Simulation summary

Ba2SrPd4Sb3 in P-4m2 was studied in r²SCAN+rVV10, where its average Bader volume per Ba atom equals 26.9 Å^3, its average Bader volume per Sr atom equals 18.4 Å^3, its average Bader volume per Pd atom equals 24.0 Å^3 and its average Bader volume per Sb atom equals 28.3 Å^3.
Within r²SCAN+U, monoclinic Cs$_7$Ni$_4$F$_{15}$ in P2$_1$/c is found to have an average Bader volume per Cs atom of 33.5 Å^3, an average Bader volume per Ni atom of 8.8 Å^3 and an average Bader volume per F atom of 14.4 Å^3.
tetragonal TiFeIr$_6$ in P4/mmm was studied in r²SCAN, where its average Bader volume per Ti atom equals 8.3 Å^3, its average Bader volume per Fe atom equals 9.0 Å^3 and its average Bader volume per Ir atom equals 15.9 Å^3.
SrLaAuTe3 in P21/m was studied in r²SCAN+rVV10, where its average Bader volume per Sr atom equals 20.7 Å^3, its average Bader volume per La atom equals 22.8 Å^3, its average Bader volume per Au atom equals 25.2 Å^3 and its average Bader volume per Te atom equals 43.6 Å^3.
trigonal HfVCl$_6$ in P$\bar{3}$1c was studied in r²SCAN+U+rVV10, where its average Bader volume per Hf atom equals 11.4 Å^3, its average Bader volume per V atom equals 11.1 Å^3 and its average Bader volume per Cl atom equals 28.9 Å^3.
KAcTiS4 in P21/m was studied in r²SCAN+rVV10, where its average Bader volume per K atom equals 21.9 Å^3, its average Bader volume per Ac atom equals 24.5 Å^3, its average Bader volume per Ti atom equals 9.9 Å^3 and its average Bader volume per S atom equals 34.2 Å^3.
Within r²SCAN, orthorhombic BaVS$_3$ in Pnma is found to have an average Bader volume per Ba atom of 26.9 Å^3, an average Bader volume per V atom of 9.3 Å^3 and an average Bader volume per S atom of 27.5 Å^3.
tetragonal Rh$_9$Ir$_2$Cu in P4/mmm was studied in r²SCAN, where its average Bader volume per Rh atom equals 13.7 Å^3, its average Bader volume per Ir atom equals 15.2 Å^3 and its average Bader volume per Cu atom equals 10.6 Å^3.
cubic Au$_3$TaTe$_4$ in P$\bar{4}$3m was studied in r²SCAN+rVV10, where its average Bader volume per Au atom equals 26.9 Å^3, its average Bader volume per Ta atom equals 16.4 Å^3 and its average Bader volume per Te atom equals 35.7 Å^3.
Within r²SCAN, monoclinic Mg$_2$AuZn$_6$ in C2/m is found to have an average Bader volume per Mg atom of 6.6 Å^3, an average Bader volume per Au atom of 33.1 Å^3 and an average Bader volume per Zn atom of 16.6 Å^3.
Within r²SCAN, orthorhombic Rh$_6$CuIn$_5$ in Cmmm is found to have an average Bader volume per Rh atom of 17.6 Å^3, an average Bader volume per Cu atom of 12.0 Å^3 and an average Bader volume per In atom of 14.5 Å^3.
Within r²SCAN+rVV10, trigonal TlCdPaBr$_6$ in P$\bar{3}$1c is found to have an average Bader volume per Tl atom of 32.8 Å^3, an average Bader volume per Cd atom of 24.0 Å^3, an average Bader volume per Pa atom of 21.3 Å^3 and an average Bader volume per Br atom of 39.6 Å^3.
Within r²SCAN, orthorhombic La$_2$ScZn in Imm2 is found to have an average Bader volume per La atom of 30.6 Å^3, an average Bader volume per Sc atom of 21.9 Å^3 and an average Bader volume per Zn atom of 30.1 Å^3.
Within r²SCAN, tetragonal MgCrRh$_6$ in P4/mmm is found to have an average Bader volume per Mg atom of 4.9 Å^3, an average Bader volume per Cr atom of 9.4 Å^3 and an average Bader volume per Rh atom of 16.1 Å^3.
orthorhombic Sr$_2$OsO$_5$ in Pnma was studied in r²SCAN, where its average Bader volume per Sr atom equals 16.2 Å^3, its average Bader volume per Os atom equals 9.8 Å^3 and its average Bader volume per O atom equals 13.2 Å^3.
SrCaGa4 in Imm2 was studied in r²SCAN, where its average Bader volume per Sr atom equals 19.2 Å^3, its average Bader volume per Ca atom equals 15.1 Å^3 and its average Bader volume per Ga atom equals 24.8 Å^3.